Calculations on CSe₂ (P4₂/mnm) (at 1 GPa) with r2SCAN+D3(BJ) yield an enthalpy relative to the R-3c structure of 15.03 meV/atom.